{"formula": "Mg2Zn3Se4Te(11-20) surface", "sg": "R3m, no. 160", "case": "8.2 Å film", "xc": "SOGGA", "IP [eV]": 5.72}
{"formula": "CdZnO2", "sg": "Pna21", "case": "(100) surface, 14.7 Å film", "xc": "PBEsol", "IP [eV]": 5.64}
{"formula": "CaLaCuTe3(010) surface", "sg": "P2_1/m, no. 11", "case": "6.4 Å film", "xc": "LDA", "IP [eV]": 4.34}
{"formula": "KSmF4(001) surface", "sg": "Pnma, no. 62", "case": "15.3 Å film", "xc": "HSEsol", "IP [eV]": 7.79}
{"formula": "AgCd2GaS4", "sg": "I-42m", "case": "(100) surface, 11.5 Å film", "xc": "r²SCAN", "IP [eV]": 6.52}
{"formula": "GeI2", "sg": "P-3m1", "case": "sheet, 2 layers", "xc": "TASK", "IP [eV]": 5.98}
{"formula": "scandium(III) sulfide(100) surface", "sg": "Fddd, no. 70", "case": "3.7 Å film", "xc": "HSEsol", "IP [eV]": 6.69}
{"formula": "CdZnTe2(110) surface", "sg": "Pmc2_1, no. 26", "case": "7.7 Å film", "xc": "HSE12s", "IP [eV]": 5.84}
{"formula": "TiSnS3Se", "case": "2D sheet", "xc": "HSE06", "remark": "doubtful", "IP [eV]": 6.67}
{"formula": "BaGa3(10-11) surface", "sg": "P6_3/mmc, no. 194", "case": "3.6 Å film", "xc": "r2SCAN+D3(BJ)", "IP [eV]": 3.89}
{"formula": "Rb2KOCl(100) surface", "sg": "Cmcm, no. 63", "case": "4.1 Å film", "xc": "r2SCAN+D4", "IP [eV]": 1.82}
{"formula": "Y2NiZnO6", "sg": "R-3", "case": "(11-20) surface, 5.4 Å film", "xc": "LDA", "IP [eV]": 6.40}